BaAg2Se2 [Pnma] / r2SCAN+rVV10 / electron effective mass m*: 0.21 m_0
Rb2(N3)Br [I4/mcm] / DFT (r2SCAN) / crystallographic density D_x: 3.36 g/cc / energy above the lowest-energy combination of other phases: 2 meV per atom / atomisation energy per atom: 3.65 eV atom⁻¹
cubic NbN / r2SCAN+rVV10 / formation energy from the elements: -1.19 eV atom⁻¹; vs measured: NbN (phase not stated): formation enthalpy -59 kcal/mol (298 K)
InSb2S4Cl [C2/m] / r2SCAN+rVV10 / electron density-of-states effective mass: 1.00 m_0 / effective electron mass m_n* in the direction of lowest mass: 0.19 m_0 / effective electron mass m_n* in the direction of largest mass: 2.18 m_0 / splitting between the lowest and next conduction bands at the conduction band minimum: 0.29 eV / valence-band DOS effective mass: 2.04 m_0 / hole effective mass in the lightest direction: 0.93 m_0
PbW2O7 [Fmm2] / DFT (r2SCAN) / formation energy from the elements: -2.04 eV atom⁻¹
Li2CdSiS4 [Pmn2_1] / G₀W₀@r2SCAN (with r2SCAN's spin-orbit coupling added) / calculated smallest direct gap from G0W0 with spin-orbit coupling: 4.61 eV / calculated minimum direct gap minus fundamental gap from G0W0 with spin-orbit coupling: 0.05 eV
PaSi3 [Fm-3m], no spin / DFT (r2SCAN) / V/N: 17.5 Å³/atom
RaCd2As2 [P-3m1] / r2SCAN+rVV10 / crystallographic density D_x: 7.04 g/cc / atomisation energy per atom: 2.83 eV atom⁻¹